Simulation summary

Calculations on Mg2Rh2B [Cmce, orthorhombic] with DFT-r2SCAN yield a bulk modulus B0 of 141 GPa.